First-principles data

r2SCAN, harmonic predicts that orthorhombic NaAg3O2 in Ibam, #72 has a square root of the one-axis MSD of silver atoms at 298 K calculated with the r²SCAN functional of 0.1322 Å.